Calculations on trigonal CGe$_3$PbSi$_3$ [P3m1] with r²SCAN yield a density of states within about 0.2 eV of the Fermi energy of 0.073 states/eV per atom.
Calculations on rhombohedral Cl$_6$InNa$_2$Sc [R3] with HSE06 yield a computed minimum direct band gap of 3.661 eV.
Calculations on monoclinic N$_2$ScY [C2/m] (under uniaxial strain of -1.5% in the [010] direction) with MACE-MPA-0 (machine-learned potential) yield a volume of 13.1 Å^3/atom.
Calculations on tetragonal MgNa$_2$S$_4$Sn [I$\bar{4}$] (using the MgNa$_2$SnSe$_4$ cell parameters) with r²SCAN yield a stiffness matrix element C13 of 12.64 GPa, a stiffness matrix element C33 of 16.65 GPa, a stiffness matrix element C44 of 17.07 GPa, an isotropic Poisson ratio (VRH) of 0.216, a longitudinal acoustic velocity (polycrystalline average) of 3.724 km s⁻¹ and a transverse elastic wave velocity in the polycrystal of 2.242 km s⁻¹.
Calculations on cubic CuPt [Pm$\bar{3}$m] with PET-OMat-S (machine-learned potential) yield a total energy with respect to the Pmmn structure of 5.89 meV per atom.
Calculations on monoclinic NaPb$_2$S$_4$Y [P2/m] with WC yield an electron effective mass m* of 0.33 m_0.
Calculations on tetragonal AlIr$_4$Mn$_2$Tl [P4/mmm] with PET-OMat-S (machine-learned potential) (remark: not the ground state) yield a bulk elastic modulus of 186 GPa.
Calculations on monoclinic C$_4$H$_9$N [P2$_1$/c] (+6.75% [100]/[010] shear strain) with rev-vdW-DF2 (remark: doubtful: the cell may not be fully relaxed) yield a directional harmonic mean hole mass ⟨1/m$_h$*⟩⁻¹ of 3.286 m_0.